| formula | space group | case | theory | remark | κL ∥ c at 300 K [W/(m K)] |
|---|---|---|---|---|---|
| ZnInGaO4 | R3m | Hf-on-Zn substitution, ordered model, charge +2, no free-carrier scattering, 1e20 defects/cm³ | r2SCAN + T-matrix and Boltzmann transport | this method missed its lab check on dopants that give free carriers; the defect's scattering is probably a little low; the real, disordered material conducts heat much less well | 14.6 |